First-principles data

Compound, Symmetry, System, Theory, Result, lab value
TbPtGe2, Immm, -, r2SCAN meta-GGA, density 10.72 g/cm³; energy above competing phases -23 meV/atom; states at Fermi level 0.26 per eV per atom, -
AgFe3CrSe5, Cm, -, r2SCAN meta-GGA, density 5.45 g/cm³; cohesive energy 3.68 eV/atom; states at Fermi level 0.224 per eV per atom, -
triclinic Fe7O9F3, P1, -, r2SCAN+U, density 4.80 g/cm³, -
tetragonal Ra2AcSbO6, I4/m, -, DFT (PBEsol), density 8.75 g/cm³, -
orthorhombic gadolinium ruthenium germanide (GdRuGe), Pnma, -, r2SCAN meta-GGA, density 9.67 g/cm³; energy above competing phases 18 meV/atom; cohesive energy 5.44 eV/atom; states at Fermi level 0.60 per eV per atom, -
tetragonal IrZnGa2 intermetallic, P42/mnm, no spin, DFT (PBE), density 9.11 g/cm³; cohesive energy 3.81 eV/atom; states at Fermi level 0.08 per eV per atom, -
trigonal cesium copper selenide (CsCu3Se2), P-3m1, -, r2SCAN+rVV10, density 4.67 g/cm³; energy above competing phases 79 meV/atom; cohesive energy 3.58 eV/atom, -
monoclinic Ti4CCl4, P2/m, -, r2SCAN+D4, density 3.68 g/cm³; energy above competing phases 75 meV/atom; states at Fermi level 0.35 per eV per atom, -
monoclinic manganous oxide, P21/c, -, r2SCAN meta-GGA, density 4.74 g/cm³; energy above competing phases 70 meV/atom; cohesive energy 4.88 eV/atom, "MnO (Fm-3m): cohesive energy = 219 kcal/mol (six-coordinate structure); MnO (manganosite, Fm-3m): density = 5.36 g/cm³ (specific gravity of mineral)"
anti-Ruddlesden–Popper Ba4As2O, -, -, r2SCAN meta-GGA, density 5.14 g/cm³; energy above competing phases -27 meV/atom; cohesive energy 4.16 eV/atom, -
orthorhombic LaAsTe, Pnma, -, r2SCAN meta-GGA, density 6.55 g/cm³; energy above competing phases -47 meV/atom, -
orthorhombic AcAsTe, Pnma, -, DFT (PBE), density 7.55 g/cm³; energy above competing phases -31 meV/atom; cohesive energy 4.29 eV/atom, -
LiCrTcO4, P21, -, r2SCAN+U, density 5.15 g/cm³, -
tetragonal titanium nickel silicide (Ti4Ni4Si7), I4/mmm, -, r2SCAN meta-GGA, density 5.39 g/cm³; energy above competing phases -12 meV/atom; cohesive energy 5.39 eV/atom; states at Fermi level 0.51 per eV per atom, -
monoclinic ordered Rb0.5Na0.5FeO2, P21, -, r2SCAN meta-GGA, density 3.83 g/cm³; energy above competing phases 50 meV/atom; cohesive energy 4.56 eV/atom, -
LiNi3B2, Imma, -, r2SCAN meta-GGA, density 5.91 g/cm³; cohesive energy 4.95 eV/atom; states at Fermi level 0.44 per eV per atom, -
rhombohedral silver bismuth selenide (Ag3BiSe3), R3c, -, r2SCAN+D4, density 7.52 g/cm³; energy above competing phases 40 meV/atom, -
triclinic Pt5C2O2Cl10, P1, -, r2SCAN+D4, density 5.23 g/cm³; energy above competing phases 100 meV/atom, -
monoclinic B2S3Cl2, P21, -, r2SCAN+D4, density 1.79 g/cm³; energy above competing phases 3 meV/atom, -
EuAuIn2, Cmcm, -, r2SCAN meta-GGA, density 9.80 g/cm³; energy above competing phases -3 meV/atom; cohesive energy 3.25 eV/atom; states at Fermi level 0.47 per eV per atom, -
monoclinic La2PdH3O2, C2/m, -, r2SCAN meta-GGA, density 6.40 g/cm³; cohesive energy 4.97 eV/atom, -
tetragonal ThU2Sb2As3, P4/nmm, -, r2SCAN meta-GGA, density 9.43 g/cm³; energy above competing phases 23 meV/atom; cohesive energy 4.83 eV/atom; states at Fermi level 0.38 per eV per atom, -
EuIrGa2, Cmcm, -, DFT (PBE), density 9.91 g/cm³; cohesive energy 4.25 eV/atom; states at Fermi level 0.87 per eV per atom, -
monoclinic thallium vanadium fluoride (TlVF4), P21/m, -, r2SCAN+U, density 5.74 g/cm³; energy above competing phases 14 meV/atom, -
orthorhombic Ti2O2N, Pnma, -, DFT (PBE), density 5.10 g/cm³; energy above competing phases 194 meV/atom; cohesive energy 6.74 eV/atom; states at Fermi level 0.38 per eV per atom, -
hexagonal Li2Ta2CN2, P63mc, no spin, r2SCAN meta-GGA, density 10.10 g/cm³; cohesive energy 6.14 eV/atom; states at Fermi level 0.02 per eV per atom, -
tetragonal sodium cobalt germanide (NaCo2Ge2), I4/mmm, -, r2SCAN meta-GGA, density 6.12 g/cm³; energy above competing phases 67 meV/atom; cohesive energy 3.72 eV/atom; states at Fermi level 0.40 per eV per atom, -
tetragonal lanthanum rhenium nitride (La3Re2N7), I4/mmm, -, r2SCAN meta-GGA, density 8.53 g/cm³; energy above competing phases 346 meV/atom; cohesive energy 5.78 eV/atom; states at Fermi level 0.30 per eV per atom, -
tetragonal ThIrPN, P4/nmm, no spin, r2SCAN meta-GGA, density 11.31 g/cm³; cohesive energy 6.74 eV/atom; states at Fermi level 0.269 per eV per atom, -
tetragonal lithium mercury rhenium oxide (Li3Hg2Re3O12), I-4m2, -, r2SCAN meta-GGA, density 4.30 g/cm³; energy above competing phases 34 meV/atom; cohesive energy 4.88 eV/atom, -
monoclinic gadolinium magnesium osmium boride (GdMgOsB6), P2/m, -, r2SCAN meta-GGA, density 7.88 g/cm³; cohesive energy 6.07 eV/atom; states at Fermi level 0.17 per eV per atom, -
rhombohedral tantalum molybdenum carbide (TaMo2C2), R-3m, -, r2SCAN meta-GGA, density 11.03 g/cm³; energy above competing phases 64 meV/atom; cohesive energy 7.18 eV/atom; states at Fermi level 0.44 per eV per atom, -